Calculated properties

Q: What does LAK on r²SCAN geometries give for an In atom (bonded to 6 O at 2.15 to 2.29 Å) in amorphous InGaZnO_x (In/Ga/Zn molar ratio 3/1/2) (defect-free, melt-quenched sample 3) (remark: such values missed their lab check, which had only other elements; a learned potential made the glass)?
A: The C_Q (e²qQ/h) of ¹¹⁵In is -125 MHz.